{"formula": "Mn₃Os₄Si", "sg": "Im3̄m", "xc": "r²SCAN", "E_form [eV/atom]": -0.2}
{"formula": "Mg₁₁Hg₄PdTe₁₆", "sg": "I4̄2m", "xc": "HSEsol", "E_form [eV/atom]": -0.7}
{"formula": "Zr₁₂Ge₅C₈", "sg": "P6̄2m", "xc": "r²SCAN", "E_form [eV/atom]": -0.9}
{"formula": "Chevrel-phase DyMo₆Se₈", "xc": "r²SCAN", "E_form [eV/atom]": -0.8}
{"formula": "Ca₂HgAl", "sg": "Fm3̄m", "xc": "r²SCAN", "E_form [eV/atom]": -0.4}
{"formula": "Nd₇B₈C₈Te₂SeS₂", "sg": "P1", "xc": "r²SCAN+rVV10", "E_form [eV/atom]": -1.0}
{"formula": "PdTa₄Te₄", "sg": "Pbam", "xc": "rev-vdW-DF2", "E_form [eV/atom]": -0.2}
{"formula": "CdZrSn5O13", "sg": "C2/m", "xc": "HSE", "E_form [eV/atom]": -1.9}
{"formula": "ordered Ga₀.₅Al₁.₅O₃", "sg": "Pna2₁", "xc": "HSE", "E_form [eV/atom]": -2.8}
{"formula": "TiIrPt2", "sg": "P4/mmm", "xc": "r²SCAN", "E_form [eV/atom]": -0.9}
{"formula": "Pt8AlSnGe6", "sg": "Pm", "xc": "r²SCAN", "E_form [eV/atom]": -0.6}
{"formula": "In₂GaN₃", "sg": "Cmc2₁", "xc": "r²SCAN", "E_form [eV/atom]": -0.3}